HfSiO4 (110) surface in F-43m, cubic, 11.7 Å thin film | HSE06@PBE | computed smallest direct gap 2.571 eV
Al2Se3 in R3, neutral Se interstitial, 30-atom cell, Al-rich | AM05 (remark: doubtful: it includes the strain energy of another functional's geometry) | formation energy 1.95 eV
SnGe4SeTe4 in R3m, (11-20) surface, 4.2 Å film | TPSS | ionization potential 4.50 eV
ordered Hf0.5Zr0.5S2 in P-3m1, trigonal, neutral O interstitial defect, relative to the pure elements, supercell of 36 atoms | SevenNet-0+D3(BJ) (machine-learned potential) | formation energy -1.12 eV
Fe3Sn in P63/mmc, hexagonal, Ge on the Sn site, on 1 of 6 sublattice sites | DFT (PBEsol) | lattice constant a 5.294 Å | lattice constant c 4.247 Å | mean distance from the doped site to its 12 nearest neighbours 2.612 Å | change in volume per atom -2.244 %
Cd4Mg2S3Se3 in P-3m1, I substituting for S (next to 6 Mg), 1 in 9 | PBE+D2 | density of states within about 0.4 eV of the Fermi level 0.055 states/eV per atom
thortveitite-type Mg2As2O7 in C2/m | r2SCAN meta-GGA | computed band gap 3.70 eV
LuScSi2O7 in C2, Ga substituting for Si, 1 in 8 | DFT (PBEsol) | net spin moment of the cell 1 μB | largest spin moment on one atom 0.236 μB
AlVSe4 in I-4, tetragonal, neutral vacancy on the Se sublattice, simulation box of 30 atoms | DFT (PBEsol) | computed widest gap near the Fermi level 0.387 eV | computed gap between filled and empty levels 0.387 eV
NbMoPd2Si2 in Pmn21, orthorhombic, neutral vacancy on the Si sublattice (next to 2 Mo, 3 Nb and 4 Pd), simulation box of 24 atoms | DFT (PBE) | density of states within about 0.4 eV of the Fermi level 0.582 states/eV per atom
MnPSe3 in R-3, rhombohedral, freestanding sheet, 2-layer | rev-vdW-DF2 (remark: not the ground state) | work function 5.02 eV
LaSH in P4/nmm, tetragonal | PET-OMat-S (machine-learned potential) | shear modulus (Hill average) 43.16 GPa | Young's modulus (Hill average) 108.7 GPa | elastic constant C11 157.3 GPa | elastic constant C12 56.33 GPa | elastic constant C13 53.26 GPa | elastic constant C33 79.28 GPa